Calculated properties

When the (010) facet of NbWSi₄ (No. 65) (4.0 Å film) is calculated with SevenNet-0 (machine-learned potential), the surface energy γ is 1.47 J m⁻².